| Formula | System | Functional | Remark | Energy relative to bulk corundum (α phase, R-3c) and isolated H2O at 0 K [meV per cation] |
|---|---|---|---|---|
| a free-standing (11-20) film of 6 cation layers cut from α (corundum, R-3c) Al2O3 | indexed on a 4.8 × 4.8 × 13.0 Å cell, with 2 H2O taken up on each face per 36 Å² cell | r²SCAN on r²SCAN+rVV10 geometries | not checked against measurements | 84.2 |